## a single W adatom on Mo(110)
r2SCAN+rVV10 results
adatom–Mo bond length (shortest) at the most stable site: 2.41 Å
Δz from the clean surface's topmost atom, at the most stable binding site: 1.81 Å
Bader charge q in the most favorable site: -0.21 e
adatom local spin magnetic moment, magnitude, by Hirshfeld analysis at the energetically most favourable site: 0.00 μ_B